Q: What does r²SCAN+rVV10 give for Ge2Bi2S5 (space group P-3m1, No. 164)?
A: The formation energy is -0.36 eV/atom.

Q: What does DFT (PBEsol) give for NbRb2SeCl5 (space group I4mm, No. 107)?
A: The elastic constant C13 is 9.54 GPa, the elastic constant C33 is 17.76 GPa, the elastic constant C44 is 7.59 GPa, the Poisson's ratio (Hill average) is 0.283, the longitudinal speed of sound in a polycrystal is 2.542 km/s and the transverse speed of sound in a polycrystal is 1.397 km/s.

Q: What does PET-OMat-S (machine-learned potential) give for Al2AsSb (space group P4/nmm)?
A: The volume is 21.4 Å³/atom.

Q: What does revM06 give for ordered Zn0.25Hg0.75Te (space group R3m, No. 160)?
A: The calculated band gap is 1.64 eV.

Task: estimate the r²SCAN+D3(BJ) result for ZnBeBr4 (space group I222, No. 23).
Answer: formation energy -1.23 eV/atom

Q: What does rMGGAC give for Be2HgMgTe4 (space group P3m1, No. 156)?
A: The mean electron effective mass is 0.55 m_e.

Task: estimate the MS1 result for Si2CSn (space group Fmm2, No. 42) (under biaxial strain of +1.2% in the (001) plane).
Answer: volume 19.1 Å³/atom

Q: What does rVV10 give for Ga2Te2BrI (space group Cm, No. 8)?
A: The formation energy is -0.59 eV/atom.